Computed values

r²SCAN predicts that Li3Pt2In3 in No. 160 has a formation energy of -0.64 eV/atom.

r²SCAN predicts that La2NiGa4Sn2 in No. 139 has a formation energy of -0.54 eV/atom.

r²SCAN predicts that SrAu3Be in No. 129 has a formation energy of -0.52 eV/atom.

r²SCAN predicts that PbCd2O4 in Pbam has a formation energy of -1.18 eV/atom.

r2SCAN+U gives K2FeGeO4 in No. 82 a formation energy of -1.89 eV/atom.

r2SCAN+rVV10 predicts that KNbS3 in No. 11 has a formation energy of -1.26 eV/atom.

r²SCAN predicts that CaYNi2As2 in No. 164 has a formation energy of -1.05 eV/atom.

r2SCAN+rVV10 gives Rb3Na2TlBi2 in No. 156 a formation energy of -0.40 eV/atom.

r2SCAN+rVV10 predicts that CsAt2F in No. 123 has a formation energy of -1.44 eV/atom.

r²SCAN predicts that CeNd2PmN4 in No. 10 has a formation energy of -1.65 eV/atom.

r2SCAN+rVV10 predicts that BaMgSbH in No. 156 has a formation energy of -0.92 eV/atom.

r2SCAN+rVV10 predicts that Cs2InAmI6 in No. 225 has a formation energy of -1.35 eV/atom.

r²SCAN gives Cs2NaPO4 in No. 11 a formation energy of -2.38 eV/atom.

r²SCAN predicts that HfZr2NiPt2Al3 in No. 38 has a formation energy of -0.98 eV/atom.

r²SCAN gives V4WPt5 in No. 123 a formation energy of -0.55 eV/atom.

r2SCAN+rVV10 predicts that HgInS in No. 12 has a formation energy of -0.39 eV/atom.

r²SCAN gives La6RuGa3 in P21/c a formation energy of -0.43 eV/atom.

r²SCAN predicts that Ca3Rh2Zn in No. 167 has a formation energy of -0.36 eV/atom.

r²SCAN gives Ba2MgPd4Sn3 in No. 115 a formation energy of -0.73 eV/atom.

r2SCAN+rVV10 gives Cs2KSnBr6 in No. 87 a formation energy of -1.53 eV/atom.

r²SCAN gives Y2PtGa10 in No. 139 a formation energy of -0.49 eV/atom.

r²SCAN predicts that CuCoTe4 in No. 12 has a formation energy of -0.07 eV/atom.

r²SCAN predicts that YNi2Si2 in No. 139 has a formation energy of -0.87 eV/atom.

r²SCAN predicts that DyTmO2(OH)2 in Pm has a formation energy of -2.92 eV/atom.

r²SCAN gives NaBaIrH6 in No. 216 a formation energy of -0.62 eV/atom.

r2SCAN+rVV10 gives PmY2In3Te6 in No. 12 a formation energy of -1.15 eV/atom.

r²SCAN gives MnPdAs in No. 6 a formation energy of -0.36 eV/atom.

r²SCAN predicts that Ti12IrIn3 in P4/mmm has a formation energy of -0.27 eV/atom.

r²SCAN predicts that SbP4O12 in No. 4 has a formation energy of -2.01 eV/atom.

r²SCAN predicts that Zr6GeSb2 in No. 189 has a formation energy of -0.80 eV/atom.

r2SCAN+rVV10 gives RbBaAg2Te4 in No. 107 a formation energy of -0.87 eV/atom.

r²SCAN gives TiV2Sn in P42/mmc a formation energy of -0.20 eV/atom.